According to DFT-r2SCAN, Al2PrSi2(0001) (#164) has a surface energy per unit area of 0.89 J/m2.
According to r2SCAN+DMFT at 600 K with no U on the anions, V2Ti2AlN3 (#194) has a ∫σ_DMFT(ω)dω/∫σ_band(ω)dω for ħω below 0.5 eV of 80 %, a daylight transmittance of a 10 nm film of the metal from dynamical mean-field theory of 21 %, a flat-surface solar absorptivity calculated by DMFT of 42.9 %, an α_DMFT(λ = 5000 nm) of 20.7 per μm, a DMFT reflectance at 5000 nm of 80 % and an Eg from paramagnetic DMFT optics of 0.0 eV.